Calculated properties

Calculations on the H_{i}-Al_{Hf} associate in HfO2 (space group No. 29) (charge -1, spin 1/2, about C1 symmetry, nucleus: Hf with 7 O at 2.05 to 2.23 Å, 3.44 Å from the atom with the most spin) with PBEsol on HSE06 geometries (remark: hardly checked against measurements for such a metal; this charge is never the stable one; the electron may be partly the host's own; the orbital term is left out, and may be large; the isotropic part lacks core polarization) yield an isotropic ¹⁷⁷Hf hyperfine coupling a of 31.1 MHz and an axial ¹⁷⁷Hf hyperfine coupling b (A∥ = a + 2b) of -1.11 MHz.